Computed values

Sr3Al2Sn3 (Cmcm) was studied in DFT-r2SCAN, where its interband contribution to ε_2 at 0.5 eV equals 40, its interband contribution to ε_2 at 0.75 eV equals 26, its interband contribution to ε_2 at 1 eV equals 20, its interband contribution to ε_2 at 1.25 eV equals 17, its interband contribution to ε_2 at 1.5 eV equals 16 and its interband contribution to ε_2 at 2 eV equals 19.
Ca2AgZn2 (C2/c) was studied in DFT-r2SCAN, where its interband contribution to ε_2 at 3 eV equals 3.5 and its interband contribution to ε_2 at 5 eV equals 3.6.
ZrMoN2 (Pnma) was studied in DFT-r2SCAN, where its interband contribution to ε_2 at 3 eV equals 16 and its interband contribution to ε_2 at 5 eV equals 8.3.
CuSc₂ (Pnma, no. 62) was studied in DFT-r2SCAN, where its interband contribution to ε_2 at 3 eV equals 12 and its interband contribution to ε_2 at 5 eV equals 5.8.
Within DFT-r2SCAN, Hg₂Mg (I4/mmm, no. 139) is found to have an interband contribution to ε_2 at 3 eV of 8.1 and an interband contribution to ε_2 at 5 eV of 1.5.
Pt₃Nd₇ (P6₃mc, no. 186) was studied in DFT-r2SCAN, where its interband contribution to ε_2 at 0.5 eV equals 102, its interband contribution to ε_2 at 0.75 eV equals 57, its interband contribution to ε_2 at 1 eV equals 44, its interband contribution to ε_2 at 1.25 eV equals 33, its interband contribution to ε_2 at 1.5 eV equals 27 and its interband contribution to ε_2 at 2 eV equals 18.
InY₃Te₂ (Immm, no. 71) was studied in r2SCAN+rVV10, where its interband contribution to ε_2 at 3 eV equals 7.8 and its interband contribution to ε_2 at 5 eV equals 6.7.
Within DFT-r2SCAN, NiLuBC (P4/nmm, no. 129) is found to have an interband contribution to ε_2 at 3 eV of 11 and an interband contribution to ε_2 at 5 eV of 5.6.
Within DFT-r2SCAN, Be₁₂Au (I4/mmm, no. 139) is found to have an interband contribution to ε_2 at 0.5 eV of 55, an interband contribution to ε_2 at 0.75 eV of 31, an interband contribution to ε_2 at 1 eV of 25, an interband contribution to ε_2 at 1.25 eV of 20, an interband contribution to ε_2 at 1.5 eV of 18 and an interband contribution to ε_2 at 2 eV of 15.
CrTa₃B₈ (P6/mmm, no. 191) was studied in DFT-r2SCAN, where its interband contribution to ε_2 at 3 eV equals 11 and its interband contribution to ε_2 at 5 eV equals 8.6.
SrCuSi2 (Pnma) was studied in DFT-r2SCAN, where its interband contribution to ε_2 at 3 eV equals 14 and its interband contribution to ε_2 at 5 eV equals 7.9.
Cu₄Pd (P4₂/m, no. 84) was studied in DFT-r2SCAN, where its interband contribution to ε_2 at 0.5 eV equals 36, its interband contribution to ε_2 at 0.75 eV equals 21, its interband contribution to ε_2 at 1 eV equals 28, its interband contribution to ε_2 at 1.25 eV equals 20, its interband contribution to ε_2 at 1.5 eV equals 18 and its interband contribution to ε_2 at 2 eV equals 14.
CuPdHfSi₂ (I4̄m2, no. 119) was studied in DFT-r2SCAN, where its interband contribution to ε_2 at 3 eV equals 13 and its interband contribution to ε_2 at 5 eV equals 10.
Within DFT-r2SCAN, Pt₅Mn (Cmmm, no. 65) is found to have an interband contribution to ε_2 at 0.5 eV of 123, an interband contribution to ε_2 at 0.75 eV of 92, an interband contribution to ε_2 at 1 eV of 60, an interband contribution to ε_2 at 1.25 eV of 44, an interband contribution to ε_2 at 1.5 eV of 34 and an interband contribution to ε_2 at 2 eV of 26.
Within DFT-r2SCAN, Ag₂PdSc (F4̄3m, no. 216) is found to have an interband contribution to ε_2 at 3 eV of 12 and an interband contribution to ε_2 at 5 eV of 5.2.
Ag₂PtLa₃ (Cmmm, no. 65) was studied in DFT-r2SCAN, where its interband contribution to ε_2 at 0.5 eV equals 75, its interband contribution to ε_2 at 0.75 eV equals 37, its interband contribution to ε_2 at 1 eV equals 24, its interband contribution to ε_2 at 1.25 eV equals 18, its interband contribution to ε_2 at 1.5 eV equals 13 and its interband contribution to ε_2 at 2 eV equals 13.
Within DFT-r2SCAN, GaIr₂ (C2/m, no. 12) is found to have an interband contribution to ε_2 at 0.5 eV of 77, an interband contribution to ε_2 at 0.75 eV of 43, an interband contribution to ε_2 at 1 eV of 36, an interband contribution to ε_2 at 1.25 eV of 36, an interband contribution to ε_2 at 1.5 eV of 32 and an interband contribution to ε_2 at 2 eV of 29.
SnAg₄La (F4̄3m, no. 216) was studied in DFT-r2SCAN, where its interband contribution to ε_2 at 3 eV equals 10 and its interband contribution to ε_2 at 5 eV equals 4.3.
Within DFT-r2SCAN, Al₅CuLa (P4/mmm, no. 123) is found to have an interband contribution to ε_2 at 0.5 eV of 59, an interband contribution to ε_2 at 0.75 eV of 44, an interband contribution to ε_2 at 1 eV of 36, an interband contribution to ε_2 at 1.25 eV of 29, an interband contribution to ε_2 at 1.5 eV of 26 and an interband contribution to ε_2 at 2 eV of 31.
Within DFT-r2SCAN, Zn₅CuNi₂ (I4/mmm, no. 139) is found to have an interband contribution to ε_2 at 0.5 eV of 45, an interband contribution to ε_2 at 0.75 eV of 13, an interband contribution to ε_2 at 1 eV of 7.0, an interband contribution to ε_2 at 1.25 eV of 6.3, an interband contribution to ε_2 at 1.5 eV of 6.2 and an interband contribution to ε_2 at 2 eV of 8.1.
Sc₄CSb₂N (P3̄m1, no. 164) was studied in DFT-r2SCAN, where its interband contribution to ε_2 at 3 eV equals 9.2 and its interband contribution to ε_2 at 5 eV equals 8.3.
Bi₂FeCe₄ (I4/mmm, no. 139) was studied in r2SCAN+rVV10, where its interband contribution to ε_2 at 3 eV equals 16 and its interband contribution to ε_2 at 5 eV equals 11.
Ni₁₀HoSi₂ (P4/nmm, no. 129) was studied in DFT-r2SCAN, where its interband contribution to ε_2 at 3 eV equals 12 and its interband contribution to ε_2 at 5 eV equals 5.9.
Within DFT-r2SCAN, Ga₆HfSc₂ (P6/mmm, no. 191) is found to have an interband contribution to ε_2 at 0.5 eV of 34, an interband contribution to ε_2 at 0.75 eV of 32, an interband contribution to ε_2 at 1 eV of 31, an interband contribution to ε_2 at 1.25 eV of 28, an interband contribution to ε_2 at 1.5 eV of 26 and an interband contribution to ε_2 at 2 eV of 20.